cubic B6 Eu1 (Pm-3m, cubic) by BEEF-vdW => ΔEf -0.48 eV/atom
monoclinic B3 Na1 O5 (P21/c, monoclinic) by MS2 => ΔEf -2.43 eV/atom; vs experimental value: formation enthalpy = -2299.1 kJ/mol (monoclinic, 298 K)
cubic Ba1 O6 Sr1 Ti2 (Fm-3m, cubic) by r2SCAN0 => ΔEf -3.47 eV/atom
δ-YH2 by PBEsol => ΔEf -0.79 eV/atom; vs experimental value: formation enthalpy = -54 kcal/mol (298.15 K)